Calculated properties

## amorphous SiO2 surface at a coverage of 4.1 OH per nm², adsorbed product of the step O-H* + O-SiPh(OMe)2* → (O)2SiPh(OMe)* + MeOH (earlier: SiPh(OMe)3 binds at O-H and loses OMe as MeOH), surface concentration Γ = 0.69 nm⁻²
r2SCAN on r2SCAN+rVV10 geometries results
remark: one small patch, and a learned potential made the glass; the surface is metastable, as it has a lower form; the product may have lower forms
shift of the vacuum level by the adsorbate (relative to the adsorbate-free surface): -0.57 eV

## Si(100)-(2×1), with one OH and one H on each dimer, and every OH on the same side of the row, adsorbed product of the step O-H* + MoO2Cl2 → O-MoO2Cl* + HCl, coverage 0.85 per nm²
r2SCAN on r2SCAN+rVV10 geometries results
remark: the product may have lower forms
shift of the vacuum level by the adsorbate (relative to the adsorbate-free surface): 0.42 eV